Calculated properties

| formula | symmetry | theory | density of states within about 0.2 eV of the Fermi level [states/eV per atom] | shear modulus (Hill average) [GPa] | Young's modulus (Hill average) [GPa] | elastic constant C11 [GPa] | elastic constant C12 [GPa] | elastic constant C13 [GPa] |
|---|---|---|---|---|---|---|---|---|
| TiNi2Ge | P63/mmc | PBEsol | 0.697 | 87.57 | 227.5 | 330.1 | 152.1 | 105.2 |